Calculated properties

crystal, space group, case, theory, "near-Fermi-level density of states (DOS, window half-width ≈ 0.4 eV) [states/eV per atom]"
WTaC, No. 164, -, r2SCAN+SOC, 0.328
HfSc₃C₂S₂, No. 156, "Va_{S}[0] (next to 6 Sc), 32-atom supercell", DFT-PBEsol, 0.352
Pt₃Nb, No. 11, "Al_{Pt} (site 3 of 4), site fraction 1/24", hybrid DFT (HSE06), 0.359
Co4Si5, P21/m, -, hybrid DFT (HSE06), 0.132